First-principles data

| compound | system | theory | remark | result |
|---|---|---|---|---|
| clean ruthenium (0001) surface | reaction Rh(acac)3 → C15H20O6Rh* + H* (by C-H scission; Rh(acac)3 = tris(acetylacetonato)rhodium) at a full inhibitor layer of (dimethylamino)trimethylsilane (bound by SiMe3(NMe2) → SiC5H14N* + ½ H2; 1.9 per nm²), less one molecule per cell,, 1.57 nm² surface unit cell | r2SCAN+rVV10 | not checked against measurements; a higher saddle may lie on the way; an unconfirmed saddle | ΔE‡ relative to the separated reactants -1.87 eV; activation barrier relative to the adsorbed state 0.23 eV; transition-state destabilization by the inhibitor (positive if raised), inhibited minus uninhibited surface at their respective best sites 1.58 eV |
| bare (100) face of TiN | Mo(CO)6 adsorbed on a full inhibitor layer of butylphosphonic acid (bound by BuPO3H2 → PC4H10O3* + ½ H2; 5.6 per nm²), in-plane cell area 1.78 nm², pressure of the gas 10 Pa | transition-state theory on optB88-vdW//r2SCAN+rVV10 | not checked against measurements; with estimated vibrations | common logarithm of the fraction of sites occupied by the intact molecule at equilibrium at 250 °C, disregarding reactions -9.3 |
| amorphous SiO2 with 4.1 F per nm² | reaction MoOCl4 → MoOCl3* + Cl* (opening one of the surface's Si-O bonds), 1.45 nm² cell | rev-vdW-DF2//r2SCAN+rVV10 | r2SCAN+rVV10 missed its lab check on barriers; a higher saddle may lie on the way; one patch of a glass that a learned potential made; the slab has a lower form | activation barrier relative to the adsorbed state 1.19 eV; ΔE‡ relative to the separated reactants 0.64 eV |
| amorphous HfO2 with 6.7 OH/nm² | reaction O-H* + SiMe2(nOct)(NMe2) → O-SiMe2(nOct)* + HNMe2 (SiMe2(nOct)(NMe2) = (dimethylamino)dimethyl(octyl)silane), in-plane cell area 2.39 nm², pressure of the gas 10 Pa | transition-state theory on r2SCAN+rVV10 | this method missed its lab check on sticking probabilities; a lower path may exist; includes a rearrangement of the surface; one patch of a glass that a learned potential made | Arrhenius activation energy at 250 °C, relative to the adsorbed state 1.55 eV; base-10 logarithm of the Arrhenius A factor for reaction from the adsorbed precursor state in s⁻¹ at 250 °C 10.1; log10(k/s⁻¹) from the adsorbed state at 250 °C -4.9 |